Computed values

Q: What does DFT-PBEsol give for NiSeO [P213, #198]?
A: The density of states within about 0.4 eV of the Fermi energy is 0.618 states/eV per atom.

Q: What does r²SCAN+D3(BJ) give for Sc2Sb2Se3Te3 [Pm] (at 2 GPa)?
A: The a-axis lattice constant is 6.922 angstrom, the cell length b is 3.994 angstrom, the lattice constant c is 9.968 angstrom, the crystal density is 5.924 g cm⁻³, the mean distance to the closest neighbouring atom is 2.735 angstrom and the shortest Te–neighbor distance in the first coordination shell is 2.702 angstrom.

Q: What does PET-OMAD-S (machine-learned potential) give for Cs2GeCl5Br [I4mm, #107] (+3% uniaxial strain along [001])?
A: The volume per atom is 30.7 Å³/atom.

Q: What does r²SCAN+D3(BJ) give for Hf2SnSSe5 [P3m1] (+2% biaxial strain in the (0001) plane)?
A: The hole eff. mass (directional harmonic avg.) is 0.708 m_e, the total energy per atom referenced to zero strain is 8.819 meV atom⁻¹ and the average in-plane normal stress (+ tensile, − compressive) is 2.787 GPa.

Q: What does DFT-r2SCAN give for Sc5Ag4Cd [P4/mmm, #123] (on the lattice of Sc5Ag4In)?
A: The density of states within about 0.2 eV of the Fermi energy is 0.753 states/eV per atom.

Q: What does TPSS give for CaMgPH [R-3m] (+2% biaxial strain in the (0001) plane)?
A: The hole eff. mass (directional harmonic avg.) is 0.474 m_e, the total energy per atom referenced to zero strain is 5.399 meV atom⁻¹ and the average in-plane normal stress (+ tensile, − compressive) is 2.370 GPa.

Q: What does DFT-r2SCAN give for TaPd2In [P4/mmm, #123] (on the lattice of ZrPd2In)?
A: The mean distance to the closest neighbouring atom is 2.820 angstrom and the average distance from the Ta site to its 14 nearest neighbors is 3.011 angstrom.

Task: estimate the MS-B86bl result for TbPdC2 [Amm2, #38] (on the lattice of TbNiC2).
Answer: total magnetic moment per atom 1.47 μ_B/atom

Q: What does DFT-HSE06 give for Rb2Cu2HfTe4 [C2/m, #12] (remark: doubtful: it includes the strain energy of another functional's geometry)?
A: The formation energy per atom is -0.86 eV atom⁻¹.

Q: What does DFT-r2SCAN give for MgNa2SnTe4 [I-4, #82] (remark: doubtful: it relaxed to a cell whose proportions differ from the given one's by over 8%)?
A: The static dielectric constant κ is 8.0.

Task: estimate the DFT-PBEsol result for Ta2ReS4Se2 [P3m1, #156].
Answer: density of states within about 0.2 eV of the Fermi energy 0.745 states/eV per atom, spin polarisation of the electronic states near the Fermi level 10.77 % and largest atomic spin magnetic moment 0.376 μ_B

Q: What does DFT-r2SCAN give for Co5PbGe [P4/mmm] (remark: doubtful: the cell isn't fully relaxed)?
A: The min. optical phonon freq. at Γ (imag. as negative) is -91.03 cm-1.

Task: estimate the PET-OMat-S (machine-learned potential) result for ordered Ga0.5Al0.5P0.625As0.375 [P3m1, #156].
Answer: volume per atom 21.9 Å³/atom

Task: estimate the DFT-r2SCAN result for MoCo4Ga3 [P4/mmm, #123] (remark: without LO-TO splitting).
Answer: highest optical phonon frequency at Γ 277 cm-1

Q: What does DFT-PBEsol give for La2Y3ScSe9 [P3m1, #156]?
A: The formation energy per atom is -1.76 eV atom⁻¹.

Task: estimate the PBEsol+DMFT result for Co2Ni2Cu3 [Imm2, #44].
Answer: calculated bandgap energy 0.00 eV

Q: What does GFN1-xTB (tight binding) give for 2H-tungsten diselenide (+2.25% shear strain between [1-100] and [11-20]) (remark: doubtful)?
A: The effective mass of electrons is 0.58 m_e.

Q: What does DFT (LDA) give for PbGe2SeTe2 [I4/mmm]?
A: The formation energy per atom is -0.19 eV atom⁻¹.

Task: estimate the WC result for ordered InP0.5As0.5 [P-3m1, #164].
Answer: density of states within about 0.4 eV of the Fermi energy 0.403 states/eV per atom

Q: What does HSE06@PBE give for a two-dimensional crystal of BiSb3SeTe5 (+2% uniaxial strain in its plane, at right angles to a shortest lattice vector)?
A: The calculated bandgap energy is 1.00 eV.

Task: estimate the TM result for K2TaAlO6 [P4/mmm, #123] (P4/mmm order with 67% unlike pairs).
Answer: calculated bandgap energy 0.00 eV

Task: estimate the DFT (LDA) result for PbSi6C3 [R3m, #160].
Answer: density of states within about 0.2 eV of the Fermi energy 0.158 states/eV per atom

Q: What does DFT-HSE06 give for CaBeSbH [P3m1, #156]?
A: The calculated bandgap energy is 1.88 eV.

Task: estimate the DFT-HSE06 result for La2MnCo3P4 [P-4m2, #115].
Answer: min. optical phonon freq. at Γ (imag. as negative) 106.3 cm-1